DFT results

crystal & symmetry & system & theory & remark & isotropic hyperfine coupling constant of ¹⁷⁷Hf [MHz] & dipolar ¹⁷⁷Hf hyperfine coupling constant T (A∥ = a$_{iso}$ + 2T) [MHz] \\
\hline
HfO2 & Pca21 & Al on Hf's site next to interstitial H, charge -1, spin 1/2, about C1 symmetry, nucleus: Hf with 7 O at 2.05 to 2.23 Å, 3.44 Å from the atom with the most spin & DD-PBE0 on HSE06 geometries & hardly checked against measurements for such a metal; this charge is never the stable one; the electron may be partly the host's own; the orbital term is left out, and may be large; the isotropic part lacks core polarization & 31.7 & -0.94 \\
HfZrO$_{4}$ & Pc & La-H pair (La$_{\mathrm{Zr}}$–H$_{\mathrm{i}}$), polar orthorhombic phase, Hf and Zr in alternate (001) planes, charge +1, spin 1/2, about C1 symmetry, nucleus: Hf with 7 O at 2.01 to 2.28 Å, 4.01 Å from the atom with the most spin & DD-PBE0 on HSE06 geometries & a lower, rearranged state exists; the isotropic part lacks core polarization & 16.1 & 5.08 \\